We ran PBE+D3(BJ) on 2H-aluminum phosphide and found that its theoretical widest band gap in the vicinity of the Fermi level is 1.948 eV and its theoretical energy of the lowest unoccupied state relative to the highest occupied state is 1.948 eV. Measurements on AlP (zincblende, F-43m) find a band gap of 2.41 eV (300 K, indirect).
When the (010) surface of GaAl<sub>3</sub>P<sub>4</sub> (No. 8) (thickness t = 7.7 Å) is calculated with PBE0@PBE, the electron affinity χ is 3.35 eV.
We ran DFT (PBE) on In substituting for Sn (next to 4 S and 2 Te) in Sn2S3Te (Ima2) (1 in 8) and found that its substitution energy E<sub>sub</sub> is -0.15 eV.
When Si<sub>6</sub>Ge<sub>3</sub>CSn<sub>2</sub> (No. 8) is calculated with PET-OMat-S (machine-learned potential), the polycrystalline transverse sound velocity is 3.188 km/s and the θ<sub>D</sub> from the mean sound velocity is 379.6 K.
When Pb<sub>4</sub>TeS<sub>3</sub> (No. 221) is calculated with DFT (PBE), the theoretical energy gap is 0.23 eV.
When a (010) surface slab of HZO (approximately 10 Å thick, indexed in the ordered unit cell, with Se on the outermost O sites) is calculated with DFT-LDA, the electron affinity χ is 4.82 eV.
When Al<sub>3</sub>In<sub>2</sub>P<sub>5</sub> (No. 44) is calculated with PET-OMat-S (machine-learned potential), the volume is 22.9 Å³ per atom.
We ran DFT (PBEsol) on F at the N position (F<sub>N</sub>) (next to 2 Hf and 4 Zr) in ZrHfN<sub>2</sub> (No. 123) (+1% (001) epitaxial strain, dopant fraction 1/16) and found that its N(E) within ~0.4 eV of E<sub>F</sub> is 0.321 states/eV per atom.
We ran DFT (PBEsol) on the (110) surface of wilkmanite (Ni3Se4) (C2/m) (10.4 Å film) (remark: doubtful: it includes the strain energy of another functional's geometry) and found that its γ<sub>surf</sub> is 0.73 J m-2.
When Si at the As position (Si<sub>As</sub>) (next to 6 Ca and 3 Hg) in Hg<sub>3</sub>Ca<sub>3</sub>As<sub>2</sub>P (No. 143) (1/6 substitution) is calculated with DFT (PBE), the N(E) within ~0.4 eV of E<sub>F</sub> is 0.346 states/eV per atom.
We ran DFT (PBEsol) on Th2S3-type titanium(III) oxide (No. 62) and found that its ΔE<sub>f</sub> is -3.06 eV atom⁻¹. In the lab, Ti2O3 (R-3c) shows a formation enthalpy of -367 kcal/mol (298 K).
We ran rev-vdW-DF2 on a neutral Se vacancy (V<sub>Se</sub>) (site 2 of 4) in Mo<sub>3</sub>WSe<sub>8</sub> (No. 25) (supercell of 24 atoms) and found that its average outward displacement of the defect's nearest neighbors is -0.046 angstrom and its largest host-atom relaxation distance is 0.054 angstrom.
When the (11-20) surface of strontium subnitride (No. 166) (thickness t = 9.5 Å) is calculated with DFT (PBE) (remark: doubtful: it includes the strain energy of another functional's geometry), the γ<sub>surf</sub> is 0.60 J m-2.
When a sheet of InS is calculated with DFT (PBE), the lattice parameter along the a axis is 3.908 angstrom, the nearest-neighbor distance averaged over all atoms is 2.546 angstrom, the separation of the outermost nuclei along the surface normal is 5.180 angstrom and the mean S–neighbor distance (3 nearest neighbors) is 2.546 angstrom.
When Ga at the Sn position (Ga<sub>Sn</sub>) (site 1 of 2) in SnGeSiN<sub>4</sub> (No. 6) (1/4 substitution) is calculated with hybrid DFT (HSE06) (remark: doubtful: the k-mesh, or the interpolation on it, may be too coarse), the total spin magnetic moment of the cell is 1 μ_B and the highest spin magnetic moment among all atomic sites is 0.205 μ_B.
We ran DFT (PBE) on the (111) surface of Mn<sub>3</sub>Ge (No. 221) (thickness t = 6.2 Å) and found that its N(E) within ~0.2 eV of E<sub>F</sub> is 1.291 states/eV per atom, its spin polarization near E<sub>F</sub> is -14.83 % and its highest spin magnetic moment among all atomic sites is 2.157 μ_B.